monoclinic calcium ruthenium boride (CaRu2B2) in P2/m | r2SCAN | formation energy: -0.31 eV/atom
PuNi3-type ThFe3 | r2SCAN | formation energy: 0.05 eV/atom
TiNiSb in F-43m | r2SCAN | formation energy: -0.55 eV/atom
cubic Os-Sn compound OsSn2 in Fm-3m | PBE | formation energy: 0.24 eV/atom
orthorhombic La-Tc-Rh-Ga compound LaTcRh2Ga2 in Cmmm | r2SCAN | formation energy: -0.58 eV/atom
Ni2MnSe4 in C2/m | r²SCAN+rVV10 | formation energy: -0.48 eV/atom
trigonal barium copper tin sulfide (BaCu2SnS4) in P3121 | HSE06 | formation energy: -0.97 eV/atom
orthorhombic La-Pt-Al compound LaPtAl2 in Cmcm | r2SCAN | formation energy: -1.02 eV/atom
orthorhombic silver nickel chloride (Ag2NiCl4) in Cmmm | PBE | formation energy: -0.53 eV/atom
MnZnAl in I4mm | r2SCAN | formation energy: -0.14 eV/atom
orthorhombic manganese nickel phosphide (MnNi4P) in Pmn21 | r2SCAN | formation energy: -0.29 eV/atom
rhombohedral Ca2Zn2GeN4 in R-3m | r2SCAN | formation energy: -0.46 eV/atom
orthorhombic manganese platinum oxide (Mn3PtO6) in Cmmm | r²SCAN+U | formation energy: -1.66 eV/atom
hexagonal Sc-Ir-Sn compound ScIrSn in P-62m | PBE | formation energy: -0.78 eV/atom
Sr2Ca3N10 in I4/mmm | r2SCAN | formation energy: -0.60 eV/atom
monoclinic Tl2SiO3 in C2/m | r²SCAN+rVV10 | formation energy: -1.83 eV/atom [experiment: Tl2SiO3 (phase not stated): formation enthalpy = -265 kcal/mol (298 K)]
cubic iron sulfide (Fe9S8) in Fm-3m | r2SCAN | formation energy: -0.48 eV/atom
BaGaSn in I41md | r2SCAN | formation energy: -0.61 eV/atom
hexagonal rubidium lanthanum europium fluoride (RbLaEuF6) in P-6 | r2SCAN | formation energy: -4.03 eV/atom
tetragonal Li-Ni-Ga compound Li3Ni2Ga3 in I-42d | PBE | formation energy: -0.36 eV/atom
monoclinic CaCrSiO5 in C2/c | r²SCAN+U | formation energy: -2.88 eV/atom
monoclinic rubidium magnesium zirconium fluoride (RbMgZr2F11) in Cm | r2SCAN | formation energy: -3.90 eV/atom
monoclinic strontium yttrium telluride (SrY2Te4) in P2/m | r²SCAN+rVV10 | formation energy: -1.77 eV/atom
cubic gadolinium nickel boride (GdNi3B) in Pm-3m | r2SCAN | formation energy: -0.31 eV/atom